Calculated properties

We ran r2SCAN+rVV10 on Sm2InTe (Cmcm, No. 63) and found that its incompressibility is 64 GPa.